Calculations on S at the O position (SO) in ferroelectric LiO3Ta with DD-RSH-CAM (remark: a further charge may be stable) yield a highest thermodynamically stable charge state of 4 e and a lowest stable charge state of 0.00 e.
With hybrid DFT (HSE06), we obtain for vanadium at the Be position in wurtzite BeO (P63mc, hexagonal) (remark: this method missed its lab check) a highest thermodynamically stable charge state of 3 e and a lowest stable charge state of -3 e.
Calculations on vanadium at the In position in ZB InP with r2SCAN+rVV10 with HSE06 band edges (remark: a charge may not be stable; this method missed its lab check) yield a highest thermodynamically stable charge state of 1 e and a lowest stable charge state of 0.00 e.
With r2SCAN with HSE06 band edges, we obtain for Sn at the Al position (SnAl) in cubic AlP (remark: a further charge may be stable; this method missed its lab check) a highest thermodynamically stable charge state of 1 e and a lowest stable charge state of 0.00 e.